Simulation summary

Formula; Space group; Case; Method; Remark; Result
trigonal S3Se3Ti2Zr; P3m1, #156; point defect As(Se) (site 1 of 3), dopant: As, 16.7%; DFT-LDA; -; density of states within about 0.4 eV of the Fermi energy 0.351 states/eV per atom
rhombohedral Co4Fe2InSb; R-3m, #166; point defect Al(In), 1 out of 4; GGA-PBE; doubtful; "density of states within about 0.4 eV of the Fermi energy 0.692 states/eV per atom; spin polarization around the Fermi energy -46.90 %"
TaC; Immm; -; rSCAN; -; density of states within about 0.4 eV of the Fermi energy 0.304 states/eV per atom
hexagonal NbS4W; P-6m2, #187; point defect W(i)[0], calculated in a cell of 24 atoms; r²SCAN; doubtful: the average over energy may be far from the value at the Fermi level itself, and can even change the other way; density of states within about 0.4 eV of the Fermi energy 0.301 states/eV per atom
monoclinic C4GeSi3Sn2; Cm, #8; -; GGA-PBEsol; doubtful; density of states within about 0.4 eV of the Fermi energy 0.171 states/eV per atom
monoclinic Ge7SiSn2; Cm, #8; -; DFT-LDA; -; density of states within about 0.4 eV of the Fermi energy 0.055 states/eV per atom
tetragonal As2BaCuRu; I-4m2, #119; point defect Ca(Ba), 1 out of 5; GGA-PBE; -; density of states within about 0.4 eV of the Fermi energy 0.759 states/eV per atom
C14 Al2Zr; P63/mmc, #194; -; GGA-PBE; -; density of states within about 0.4 eV of the Fermi energy 0.373 states/eV per atom
tetragonal Cs2O8SeTe; I-4m2, #119; -; GGA-PBE; -; density of states within about 0.4 eV of the Fermi energy 0.807 states/eV per atom
STaTe3W; -; 2D slab; DFT-LDA; -; density of states within about 0.4 eV of the Fermi energy 0.580 states/eV per atom
tetragonal MoTaW; I4mm, #107; -; r²SCAN; -; density of states within about 0.4 eV of the Fermi energy 0.411 states/eV per atom
C11b Ni2Ta; -; -; PBE+SOC; -; density of states within about 0.4 eV of the Fermi energy 0.492 states/eV per atom
monoclinic AlBi5Ga4; Cm, #8; point defect Si(Ga) (site 1 of 2), 1 out of 12; GGA-PBEsol; -; density of states within about 0.4 eV of the Fermi energy 0.134 states/eV per atom
tetragonal CaN2; I4/mmm, #139; point defect B(N), 1 out of 16; r²SCAN; -; density of states within about 0.4 eV of the Fermi energy 0.439 states/eV per atom
rhombohedral Ge3Sn; R3m, #160; -; TPSS; -; density of states within about 0.4 eV of the Fermi energy 0.074 states/eV per atom
hexagonal B4NbTi; P6/mmm, #191; -; GGA-PBEsol; -; density of states within about 0.4 eV of the Fermi energy 0.248 states/eV per atom